* rhombohedral Ga₂In₃F₉ (No. 167): r2SCAN shifted to the HSE06 gap onset of direct absorption at 1 per μm 4.44 eV, theoretical onset above band gap 0.21 eV, onset of direct absorption at 10 per μm 4.62 eV, direct absorption at 589 nm 0.00 per μm, efficiency of an ideal solar cell 0.5 μm thick by direct absorption 0.0 %
* tetragonal In₅AgZr₄ (No. 123): DFT-r2SCAN permittivity at 633 nm (ε1) 4.0, permittivity at 633 nm (ε2) 20
* trigonal Cu₂CaSrAs₂ (No. 164): DFT-r2SCAN hole mass (in the ab plane) 0.15 m_e, hole mass (along c) 0.86 m_e
* tetragonal Sn₂GaTa₅ (No. 140): DFT-r2SCAN colour CIELAB (L*) 76, colour CIELAB (a*) 2, colour CIELAB (b*) 2, colour CIELAB (C*) 3
* LaCoAl5 (P4/mmm): DFT-r2SCAN reflectance (450 nm) 57 %, reflectance (550 nm) 52 %, reflectance (633 nm) 47 %, reflectance (650 nm) 46 %
* BaPdV2O8 (P-3): DFT-r2SCAN electrons per atom (filled shells, O 2p) 4.8, band centre from the valence band top (filled shells, O 2p) -2.22 eV
* monoclinic Ru₂TlO₈ (No. 12): DFT-r2SCAN nearest neighbours (Ru–O) 1.70 Å, nearest neighbours (Tl–O) 2.84 Å
* monoclinic MnCoSeO₆ (No. 15): DFT-HSE06 theoretical band gap 1.66 eV
* monoclinic MoCaB₃ (No. 11): DFT-r2SCAN unscreened plasma energy of free electrons 3.18 eV, least unscreened plasma energy over polarisations 2.58 eV, lowest plasmon 19.32 eV, sunlight absorbed by an opaque piece 47 %, daylight through a 10 nm film 25 %, width of hyperbolic range 0.00 eV
* triclinic GaKSi₃O₈ (No. 2): DFT-r2SCAN nearest neighbours (Si–O) 1.59 Å, nearest neighbours (Ga–O) 1.81 Å, nearest neighbours (K–O) 2.81 Å
* tetragonal Zn₂Ir₅GeB₂ (No. 127): DFT-r2SCAN theoretical band gap with spin-orbit coupling 0.00 eV
* tetragonal Na₄OAt₂ (No. 139): r2SCAN+rVV10 volume 25.4 Å³/atom
* monoclinic V₂Mg₂CuO₈ (No. 14): DFT-r2SCAN hole mass (at 12° from [10−1]) 2.6 m_e, hole mass (at 8° from [101]) 5.8 m_e, hole mass (along b) 37 m_e
* monoclinic Re₂FeO₈ (No. 12): r2SCAN+U+rVV10 electron mass (at 3° from a) 0.96 m_e, electron mass (along b) 2.2 m_e, electron mass (at 3° from the normal to the ab plane) 3.0 m_e
* monoclinic Ga₂IrLa₈ (No. 12): DFT-r2SCAN electrons per atom (filled shells, La 5d) 2.2, band centre from the Fermi level (filled shells, La 5d) -1.41 eV, electrons per atom (filled shells, La 4f) 0.1, band centre from the Fermi level (filled shells, La 4f) -1.16 eV, electrons per atom (filled shells, Ir 5d) 7.9, band centre from the Fermi level (filled shells, Ir 5d) -2.76 eV
* Ag6ThF12 (R-3): DFT-r2SCAN resistivity times mean free path along worst axis 207 ×10⁻¹⁶ Ω m², spin polarisation of current -100 %